Q: What does r²SCAN+D3(BJ) give for CuP2SbSe6 (space group C2, No. 5)?
A: The ⟨d_NN⟩ (Cu site, 6-fold coordination) is 2.701 Å.

Task: estimate the optB88-vdW result for CaPdCoAs2 (space group P-4m2, No. 115) (remark: doubtful: it includes the strain energy of another functional's geometry).
Answer: heat of formation -0.55 eV atom⁻¹